Simulation summary

| formula | case | functional | remark | standard deviation of the full EPR spectrum due to In, Ga and H hyperfine splittings [mT] | standard deviation of the full EPR spectrum due to In, Ga and H hyperfine splittings excluding the largest-contributing nucleus [mT] | fractional spin participation ratio in a supercell of approximately 170 atoms |
|---|---|---|---|---|---|---|
| a-InGaZnO$_{4}$ (low density, 4.75 g/cc) | O vacancy (charge +1; the missing O was bonded to 2 In and 1 Zn; nearest metals In at 2.0 Å, In at 2.5 Å, Zn at 2.7 Å, Ga at 3.3 Å and In at 3.6 Å) | r2SCAN | not checked against measurements; a learned potential made the glass; this form is never the stable one in HSE06 | 469.6 | 3.7 | 0.035 |